DFT results

[r²SCAN+U and HSE06] MnNbMoO₆ (manganese niobium molybdenum oxide) (P4₂nm): largest longitudinal e = 3.21 C/m², largest longitudinal d = 24.9 pC/N, largest shear d = 64.6 pC/N, size of hydrostatic d = 0.2 pC/N, largest longitudinal g = 24.3 mV m/N, largest thickness coupling k2 = 3.9 %